Simulation summary

* PdRh₂S₄ (Fd3̄m): DFT (r2SCAN) unscreened Drude plasma energy 2.70 eV, ħω of the lowest plasmon 5.55 eV, αs (opaque sample) 55 %, daylight transmission at 10 nm thickness 29 %, average interband ε₂ between 800 and 2500 nm 10